DFT results

Ba3In2O6 (I4/mmm), element: O; r2SCAN, harmonic; 1D u<sub>rms</sub>(O) at 298 K (r2SCAN) 0.117 angstrom
zircon-type HfSiO<sub>4</sub>, element: O; r2SCAN+rVV10, harmonic; 1D u<sub>rms</sub>(O) at 298 K (r2SCAN) 0.072 angstrom